Calculated properties

Within r2SCAN+rVV10, a free-standing (101) film of 6 cation layers cut from tetragonal (P42/nmc) HfO2 (indexed on a 3.6 × 3.6 × 5.2 Å cell, bare, doped with 1 Ta for Hf and 1 N for O per 45 Å² cell, dopants in the middle layers) (remark: not checked against measurements; the doped film is only metastable) is found to have a solution energy (taking up monoclinic TaON and giving off monoclinic HfO2) of 0.658 eV per Ta and an absolute change in vacuum-level offset upon doping of 0.03 eV.